Computed values

We ran DFT (PBEsol) on baddeleyite-type hafnium oxide (pressurized to 2.5 GPa) and found that its electron effective mass m* is 1.20 m0.
When monoclinic Sc₃BN₄ in Pm, monoclinic (pressurized to 9 GPa) is calculated with DFT (PBEsol), the volume is 11.2 Å3/atom.
We ran r2SCAN meta-GGA on orthorhombic Al₄P₃As in Amm2, orthorhombic (+2.4% axial strain in the [010] direction) and found that its largest P–ligand distance in the first coordination shell is 2.413 Å and its average lateral strain is -0.604 %.
We ran MACE-MPA-0 (machine-learned potential) on monoclinic Ni₃RuGe₂Si₂ in Pm, monoclinic (-3% biaxial strain in (001), no Poisson relaxation) and found that its strain energy E_s is 28.99 meV atom⁻¹ and its average in-plane stress (tensile positive) is -12.73 GPa.
When inverse Heusler NiMn₂Si is calculated with DFT (PBE) (remark: not the ground state), the volume is 11.3 Å3/atom.
When orthorhombic W₃Ta in Ama2, orthorhombic is calculated with PET-OMat-S (machine-learned potential), the volume is 16.9 Å3/atom.
When rhombohedral Sn₂PbMgO₆ in R3, rhombohedral is calculated with MACE-MPA-0 (machine-learned potential), the volume is 13.4 Å3/atom.
We ran TPSS on HfTi3C4 in C2/m and found that its average DOS within approximately ±0.2 eV of the Fermi level is 0.145 states/eV per atom.
Measurements on SnO2 (tetragonal, P42/mnm) find a formation enthalpy of -577.63 kJ/mol (298 K). When fluorite-type tin dioxide is calculated with DFT (PBEsol), the E_form is -1.56 eV atom⁻¹.
When trigonal Mg₃BeO₄ in P3m1, trigonal is calculated with MACE-MPA-0+D3(BJ) (machine-learned potential), the volume is 10.8 Å3/atom.
We ran r2SCAN meta-GGA on Na2PtH4 in I4/mmm and found that its electron effective mass m* is 0.55 m0.
We ran DFT (PBE) on monoclinic Pd₂Se₃S in Pc, monoclinic (pressurized to 2 GPa) and found that its average DOS within approximately ±0.4 eV of the Fermi level is 0.556 states/eV per atom.